DFT results

We ran rev-vdW-DF2//r²SCAN+rVV10 on the reaction O-SiPh(OMe)2* + H2O → O-SiPh(OH)(OMe)* + MeOH (co-reactant's ligand exchange; following O-H* + SiPh(OMe)3 → O-SiPh(OMe)2* + MeOH; the grafted Si is bonded to one O of the surface) on α-cristobalite SiO2(101) with 4.9 single silanols per nm² (1.63 nm² cell) (remark: not checked against measurements) and found that its reactant adsorption energy (negative if bound) is -0.72 eV, its reaction energy from separated reactants to separated products is 0.10 eV, its energy change from the separated reactants to the separated products, at the energetically preferred site found is -0.03 eV, its reaction energy ΔE, separated reactants → adsorbed products (before desorption) is -0.61 eV and its desorption energy E_des (gaseous product) is 0.71 eV. We ran HSE06-D3(BJ)//r²SCAN+rVV10 with a ωB97M-V cluster correction on the reaction Ge2H6(g) → Ge2H5* + H* (dissociative adsorption) at two bonded surface atoms (bare Si and bare Si) on Si(110) with H termination away from the reaction site (1.25 nm² simulation cell) (remark: not checked against measurements) and found that its reactant adsorption energy (negative if bound) is -0.60 eV.